DFT-LDA predicts that ScInAlGaN4 in P2/m, #10 (remark: doubtful: it includes the strain energy of another functional's geometry) has an enthalpy of mixing ΔH_mix from the P2/m end members ScInAl2N4 and ScInGa2N4 of 13.20 meV per atom.